Q: What does DFT (PBEsol) give for BiP₃ (space group No. 146)?
A: The cell volume per atom is 23 Å3/atom.